First-principles data

GaN covered by a-La0.7Nb0.3O1.8 | DFT-r2SCAN (remark: a learned potential made the glass) | insulator density 5.680 g/cm³ | insulator's optical permittivity 4.201
a-ZrO2 with an AlFe metal gate | DFT-r2SCAN (remark: a learned potential made the glass) | work function of the parted electrode 4.090 eV | unrelaxed work of separation 2.293 J/m²